First-principles data

## InGaZnO$_4$ in the amorphous state, In atom (with a share of the trapped electrons; neighbours O at 2.08, 2.17 and 2.26 Å; nearest metal Ga at 2.64 Å; 1.57 Å from the defect) at an O vacancy holding one H (charge -1; as H on metal; the missing O was bonded to 1 In, 1 Ga and 1 Zn; nearest metals In at 1.6 Å, Ga at 1.7 Å, Zn at 2.5 Å, Zn at 2.7 Å and Ga at 3.7 Å)
r2SCAN results
remark: such values missed their lab check, which had only other elements; a learned potential made the glass; metals trap two of the electrons, and in HSE06 such forms are almost never as stable as charge +1
indium-115 quadrupolar coupling C_Q: 361 MHz
EFG asymmetry parameter η: 0.74